DFT results

Calculations on vacancy-mediated rhodium diffusion in TiSi2 [Cmcm] (on Si's site, paired with a vacancy of Si, axes a < c < b) with RPBE on r²SCAN geometries (remark: the same calculation in r2SCAN missed its lab check) yield a Q at fixed vacancy concentration of 1.30 eV.
With RPBE on r²SCAN geometries, we obtain for Ge migration by the vacancy mechanism in HfN [Fm-3m] (on N's site, paired with a vacancy of N) (remark: the same calculation in r2SCAN missed its lab check) a Q at fixed vacancy concentration of 3.23 eV.
With r2SCAN meta-GGA, we obtain for vacancy-mediated zinc diffusion in RhAl [Pm-3m] (on Al's site, paired with a vacancy of Al) (remark: this method missed its lab check) a Q at fixed vacancy concentration of 2.25 eV.
Calculations on vacancy-mediated hafnium diffusion in NiSi2 [Fm-3m] (on Ni's site, paired with a vacancy of Ni) with optB86b-vdW on r²SCAN geometries (remark: the same calculation in r2SCAN missed its lab check) yield a Q at fixed vacancy concentration of 1.49 eV.